DFT results

Calculations on the reaction O-[C5H13O2Si]* + MoOCl4 → O-MoOCl3* + [C5H13O2Si]Cl at a full inhibitor layer of trimethoxy(propyl)silane (bound by Si(nPr)(OMe)3 + H* → SiC5H13O2* + CH4O; 2.8 per nm²) on amorphous SiO$_{2}$ surface with an OH density of 4.1 nm⁻² (supercell area 1.45 nm², p$_{gas}$ = 10 Pa) with transition-state theory on optB88-vdW//r²SCAN+rVV10 (remark: not checked against measurements; one patch of a glass that a learned potential made; the slab has a lower form; with estimated vibrations) yield a log10 of the net rate per site in s⁻¹ at 250 °C, for this reaction in the absence of competing ones of -13.2, a log10 of the net rate per site in s⁻¹ at 400 °C, for this reaction in the absence of competing ones of -10.5 and a log10 of the net rate per site in s⁻¹ at 550 °C, for this reaction in the absence of competing ones of -8.8.